Crystal	Space group	Case	Functional	Remark	Result
c-BN:S (F-43m) with S_N on 6.25% of N sites, 5.3×10²¹ cm⁻³	-	regularly spaced neutral dopants, constrained to the pristine r2SCAN cell, no SO coupling	TASK on r2SCAN geometries	the same calculation in HSE06 missed its lab check	calculated band gap change of the undoped host at the same electron concentration in a jellium background -0.117 eV; optical mass m_opt with the donors replaced by host atoms and jellium at the same free-electron count 0.450 m_0; unscreened plasma energy ħω_p of the undoped host at the same electron density in jellium 4.03 eV
In-Ga-Zn oxide (amorphous, 2:1:3 metal atomic ratio)	-	O atom (neighbours Zn at 1.94 Å (which has 5 O), Zn at 2.01 Å (4 O), In at 2.21 Å (6 O), In at 2.21 Å (5 O); 3.73 Å from the defect) at an O vacancy (charge 0; the missing O was bonded to 1 Ga and 3 Zn; nearest metals Ga at 1.6 Å, Zn at 1.7 Å, Zn at 1.9 Å, Zn at 2.4 Å and Zn at 3.4 Å)	r2SCAN with a full core hole	such values missed their lab check; a learned potential made the glass	chemical shift of the O K absorption edge onset vs. the same atom with the defect absent -0.43 eV; O K-edge XAS spectral centroid relative to that of the same atom in the absence of the defect 0.08 eV
Mo3Al	Pm-3n	Cd migration by the vacancy mechanism, on Mo's site, paired with a vacancy of Mo, rich limits set by the pure elements or spontaneous vacancies, ignoring other compounds	optB86b-vdW on r2SCAN geometries	the same calculation in r2SCAN missed its lab check; an upper bound; diffusion in real samples may be far faster	E_a for diffusion, equilibrium c_v, Mo-rich 5.48 eV; E_a for diffusion, equilibrium c_v, Al-rich 5.17 eV
pristine rhodium (111) substrate	-	Cl atom (in Cl2Si; bonded to Si, and to Rh of the surface) of reacted SiHCl3 (split into Cl2Si (on Rh), H (on Rh) and Cl (on Rh)), adsorbed at a surface density of 1.01 × 10¹⁴ per cm²	PBEsol ΔSCF on r2SCAN+rVV10 geometries	its lab check passed, but had no case like this; other products may be lower	Cl 2p3/2 core-level binding energy (CLBE, Fermi-level reference, aligned to one measured peak) 198.80 eV
H adsorbed on clean Ir(111), coverage 11.8 nm⁻²	-	removal of one surface atom as IrH(g), 0.76 nm² slab cell	r2SCAN+rVV10	not checked against measurements; an upper bound	ΔE_rem (minimum over sites found, any ligands supplied by the surface) 8.22 eV
zinc telluride (ZnTe)	-	vanadium on the Zn site, dopant-favourable growth limit, (Δμ_V, Δμ_Zn) = (-0.91, -0.69) eV with respect to the elements	r2SCAN+rVV10 with HSE06 band edges	the defect may not keep this charge in a larger cell; not checked against measurements	formation energy (charge -2, Fermi level at VBM) 6.26 eV
Al(CH3)2Cl(ads) → Al(CH3)2(ads) + Cl(ads) on Al-terminated Al3Ti(110), N(CH3)2-precovered at 3.6 nm⁻²	-	slab cell with a surface area of 1.4 nm²	harmonic transition-state theory on RPBE//rev-vdW-DF2	an adsorbed state may be short-lived; the layer rearranges into a higher form than its reference, and a lower one may exist; may be too fast, as any rise to the separated fragments isn't counted; the reactant is unbound in this method, so this means little	log10 of the forward rate coefficient in s⁻¹ at 200 °C 0.6; log10 of the forward rate coefficient in s⁻¹ at 300 °C 2.3; log10 of the forward rate coefficient in s⁻¹ at 400 °C 3.5
non-crystalline HfAl2O5	-	reaction Al-O + HCl → Al-Cl + H-O of one molecule with one Al-O bond, for one representative 1.85 Å Al–O bond, attacked Al coordinated by 4 O, leaving O by 3 Al, at 119° and 121° to the breaking bond	PBE0-D3(BJ) on r2SCAN+rVV10 geometries	a learned potential made the glass	calculated band gap at Γ of the host cell before the molecule is added 6.43 eV
non-crystalline Ga-Zn oxide of metal composition Ga:Zn = 5:1	-	Ga atom (bonded to 4 O; 3.65 Å from the defect) at an O vacancy (charge 0; the missing O was bonded to 2 Ga and 1 Zn; nearest metals Zn at 1.6 Å, Ga at 1.7 Å, Ga at 1.7 Å, Ga at 3.2 Å and Ga at 3.7 Å)	DFT (r2SCAN)	such values missed their lab check; a learned potential made the glass	gallium-71 quadrupolar coupling C_Q 14.6 MHz; EFG asymmetry parameter η 0.83
hydroxylated (101) surface of α-cristobalite SiO2, 4.9 OH nm⁻², all single silanols	-	reaction O-SiH2I* + H2O → O-SiH2(OH)* + HI (co-reactant's ligand exchange; following O-H* + SiH2I2 → O-SiH2I* + HI; the grafted Si is bonded to one O of the surface), in-plane supercell area 1.63 nm²	transition-state theory on ωB97M-V//r2SCAN+rVV10	r2SCAN+rVV10 missed its lab check on barriers	log₁₀ of the rate of crossing the barrier from the gas, per free site, in s⁻¹, at p = 1 Torr and T = 100 °C 0.8; log₁₀ of the rate of crossing the barrier from the gas, per free site, in s⁻¹, at p = 1 Torr and T = 200 °C 0.8; log₁₀ of the rate of crossing the barrier from the gas, per free site, in s⁻¹, at p = 1 Torr and T = 300 °C 0.8; log₁₀ of the rate of crossing the barrier from the gas, per free site, in s⁻¹, at p = 1 Torr and T = 400 °C 0.8; log₁₀ of the first-order rate constant for reaction from the adsorbed state, in s⁻¹, at 100 °C 3.7; log₁₀ of the first-order rate constant for reaction from the adsorbed state, in s⁻¹, at 200 °C 5.4
c-diindium trioxide	-	O(i)–Ga(In) center, charge +1, spin 1/2, on the In site with 6 O at a mean 2.19 Å, about C1 symmetry, nucleus: O with 1 Ga at 1.96 Å and 3 In at 2.18 to 2.29 Å, 2.57 Å from the atom with the most spin	PBEsol on HSE06 geometries	the sign means little, as η is near 1	¹⁷O C_Q 2.09 MHz
adsorbed F atom on free-standing monolayer 2H-WSe2 under 2% biaxial compressive strain	-	-	hybrid DFT (HSE06)	a charge is only barely stable; such values missed their lab check	(0/+) donor level above the valence band 0.04 eV; (0/+) donor level below the conduction band 2.11 eV; ε(+1/0) vs. vacuum -5.36 eV
4H-carborundum	P6_3mc, hexagonal	S(C)–B(Si) center, energetically preferred configuration in each charge state	DD-r2SCAN	not checked against measurements	charge-state +1 relaxation volume, Fermi level pinned to the valence band edge 2.4 Å³; charge-state +1 relaxation volume, Fermi level pinned to the conduction band edge 2.9 Å³; biaxial strain coefficient of the formation energy ((001) plane, tensile strain positive) in charge state +1, Fermi energy at the valence-band maximum -109 meV/%; strain sensitivity of the defect formation energy under [100] uniaxial tensile stress, signed minimum over orientations (q = +1, Fermi level at VBM) -54 meV/%; max. dE_f/dε over orientations (uniaxial stress ∥ [100], tensile ε > 0, q = +1, E_F = E_VBM) -23 meV/%
gallium mononitride (GaN)	-	Li(Ga)–Fe(Ga) center, charge 0, spin 5/2, about C1 symmetry, nucleus: Fe with 4 N at 1.85 to 1.95 Å, part of the defect and with the most spin	r2SCAN on HSE06 geometries	the ground state is unsure; may be spin-contaminated	net unpaired spin inside the atomic Voronoi polyhedron 3.531 electrons
rutile tin(IV) oxide	P4_2/mnm, tetragonal	Bi(Sn), overall spin moment 1 μB when the defect charge is 0, 0 μB when it is -1	DD-r2SCAN	such values missed their lab check	0 K emission peak width (FWHM) for capture of a VBM hole by the -1 charge state 0.53 eV
H-terminated Si(001)-(2×1)	-	reaction Ga(CH3)3(g) + H* → Ga(CH3)2* + CH4(g) (exchange with a surface group; the two bonds swap partners) at a surface Ge atom next to Ge, A_cell = 2.36 nm²	transition-state theory on HSE06-D3(BJ)//r2SCAN+rVV10	not checked against measurements	base-10 logarithm of the forward reaction rate (s⁻¹ per vacant site) for the gaseous reactant at 1 Torr and 400 °C -2.1; base-10 logarithm of the forward reaction rate (s⁻¹ per vacant site) for the gaseous reactant at 1 Torr and 600 °C -1.2; base-10 logarithm of the forward reaction rate (s⁻¹ per vacant site) for the gaseous reactant at 1 Torr and 800 °C -0.7; base-10 logarithm of the forward reaction rate (s⁻¹ per vacant site) for the gaseous reactant at 1 Torr and 1000 °C -0.3; log10 of the first-order rate constant in s⁻¹ for barrier crossing from the adsorbed state at 400 °C 5.1; log10 of the first-order rate constant in s⁻¹ for barrier crossing from the adsorbed state at 600 °C 6.6
InGaZnO4 (amorphous, 6.9 surface OH per nm²)	-	C atom (bonded to 3 H and N; one of 6 alike) of intact adsorbed Ga(NMe2)3, adsorbed at a surface density of 0.86 × 10¹⁴ per cm²	PBEsol ΔSCF on r2SCAN+rVV10 geometries	its lab check passed, but had no case like this; one small patch, and a learned potential made the glass; the surface is metastable, as it has a lower form; a bond of the surface opens	C 1s binding energy (referenced to the vacuum level of the adsorbate-free surface, calibrated to one measured line) 290.63 eV
free-standing monolayer 2H-MoSe2 with C replacing Se next to a vacancy of Se in the opposite Se plane	-	-	rev-vdW-DF2	not checked against measurements	formation energy when neutral (from graphite and solid Se) 4.59 eV
elementary step *CH3CH2C → *CH3CHC + *H on the Si/Ti-terminated (131) facet of TiSi2 (C54 structure, a < b < c)	-	-	r2SCAN+rVV10//rev-vdW-DF2	the same calculation in rev-vdW-DF2 missed its lab check	transition-state energy relative to the adsorbed reactant 0.69 eV
elementary step Al(C2H5)2Cl* → Al(C2H5)2* + Cl* at the Al/Ru-terminated (110) surface of RuAl	-	-	RPBE//rev-vdW-DF2	-	transition-state energy relative to the adsorbed reactant 0.24 eV; E_TS − E(gas-phase reactant) -0.51 eV
Zn2SnO4 (P4122) doped to 3.1×10²¹ cm⁻³ with Si on the Sn sublattice (25% of sites)	-	regularly spaced neutral dopants, constrained to the pristine r2SCAN cell, no SO coupling	LAK on r2SCAN geometries	not checked against measurements	conduction-band velocity normalised to the undoped value, after correction for supercell folding, at the energy to which one electron per dopant would fill the band 0.99; Bloch character of the unfolded conduction band at the filling level for one electron per dopant atom 92 %; relative Si weight in conduction-band states at the one-electron-per-dopant filling level 1.4 %; CB weight on replaced host atom (undoped, at E_F for n = N_dopant) 5.7 %
the fourth transition state in the aqueous cleavage of the Si-O bond of SiF3-OZr(OH)3 (a cluster model of a silicate of Zr) by HF	-	3 further explicit waters, etchant at 1 mol/L, associative path; at this point: H transfer	ωB97M-V/SMD//B3LYP-D4	-	WBI(Si–O_leaving) 0.47; intrinsic atomic orbital partial charge on the central silicon atom 1.98 e; IAO atomic charge on the departing O atom -0.83 e
vapor-phase ligand metathesis of SiBr4 with GeH4 giving SiHBr3 and GeH3Br	-	-	transition-state theory with Eckart tunneling on CCSD(T)//ωB97X-D3(BJ)	not checked against measurements; its basis overbinds saddles with such heavy atoms, so the barrier is probably too low	base-10 logarithm of the limiting high-pressure rate constant k_∞ in cm³ molecule⁻¹ s⁻¹ at 100 °C -40.9; base-10 logarithm of the limiting high-pressure rate constant k_∞ in cm³ molecule⁻¹ s⁻¹ at 200 °C -35.0; base-10 logarithm of the limiting high-pressure rate constant k_∞ in cm³ molecule⁻¹ s⁻¹ at 300 °C -31.2; base-10 logarithm of the limiting high-pressure rate constant k_∞ in cm³ molecule⁻¹ s⁻¹ at 400 °C -28.4
non-crystalline In-Zn oxide of metal composition In:Zn = 1:2	-	O atom (bonded to 1 In and 3 Zn; 3.50 Å from the defect) at an O vacancy (charge 0; the missing O was bonded to 4 Zn; nearest metals Zn at 1.6 Å, Zn at 1.7 Å, Zn at 1.8 Å, Zn at 2.4 Å and Zn at 3.4 Å)	HSE06 on r2SCAN geometries	such values missed their lab check; a learned potential made the glass	oxygen-17 quadrupolar coupling C_Q 3.38 MHz
reaction AlH(N(CH3)2)* → Al(N(CH3)2)* + H* at aluminum-terminated Ni2Al3(10-11)	-	-	r2SCAN+rVV10//rev-vdW-DF2	this method puts whole depositions too far uphill	Δ_rE for separately adsorbed species 0.09 eV
dissociation of adsorbed CH3CH2I into adsorbed CH2CH2I and H on N(CH3)2-precovered Mo(110) (4.5 N(CH3)2 per nm²)	-	slab cell with a surface area of 1.12 nm²	optB88-vdW//rev-vdW-DF2	the same calculation in rev-vdW-DF2 missed its lab check on clean surfaces' barriers; the program warned about an electronic state; the layer rearranges into a higher form than its reference, and a lower one may exist; a lower path, on which other bonds change too, may exist; a reactant or product has no intact minimum	transition-state energy relative to the adsorbed reactant 1.06 eV
non-crystalline HfOF2	-	reaction HfH2* + F* + SiH4(g) → HfH3* + SiH3F(g) at a top Hf atom (originally bonded to 6 F), 1.39 nm² slab cell	rev-vdW-DF2//r2SCAN+rVV10	not checked against measurements; one site of one small amorphous model	ligand uptake energy (negative = exothermic) 0.39 eV
gallium monophosphide (GaP)	-	Er(Ga)	hybrid DFT (HSE06)	-	d_NN(Er–P) at q = 0 2.57 Å; Er dopant offset from the lattice site at q = 0 0.20 Å
wurtzite AlN	P63mc	Ir on Al's site, charge +1, spin 1/2, about C1 symmetry, nucleus: N with 3 Al at 1.89 to 1.92 Å and 1 Ir at 1.98 Å, 1.98 Å from the atom with the most spin	hybrid DFT (HSE06)	-	l = 1 component of the spin population in the atom's PAW sphere 0.041 electrons
gaseous Pt(OH)(acac)	-	name: (acetylacetonato)(hydroxo)platinum	binary-encounter-Bethe (BEB) theory on G0W0 levels//ωB97X-D3(BJ)	not checked against measurements	Maxwellian electron-impact ionization rate coefficient at T_e = 2 eV 9.3e-16 m³/s; Maxwellian electron-impact ionization rate coefficient at T_e = 3 eV 6.3e-15 m³/s; Maxwellian electron-impact ionization rate coefficient at T_e = 5 eV 3.6e-14 m³/s; Maxwellian electron-impact ionization rate coefficient at T_e = 10 eV 1.8e-13 m³/s
an O vacancy near the interface of amorphous Al2O3 on SnO(001)	-	0.8 Å into the amorphous Al2O3 from interface 2, at a site bonded to 2 Al	HSE06+D3(BJ)	one site in one model; one charge is only metastable; includes a wider rearrangement of the stack; not converged with the cell's size; a lower structure may be missing; this method missed its lab check	+2/0 trap level above the valence band edge of amorphous Al2O3 3.34 eV; separation between the amorphous Al2O3 conduction-band edge and the +2/0 trap level, E_C − E_t 2.09 eV
wz-Zn0.67Mg0.33O with a cation-site Sr concentration of 4.17%	-	stress-free, single Zn30Mg16Sr2O48 special quasirandom structure, collective polarization reversal through the hexagonal-BN-like intermediate	DFT (PBEsol)	the same calculation in r2SCAN+rVV10 missed its lab check; real films switch at far lower fields	E_c (intrinsic, max. path slope, forward) 12.0 MV/cm; backward intrinsic coercive field (maximum-slope estimate from the switching path) 12.7 MV/cm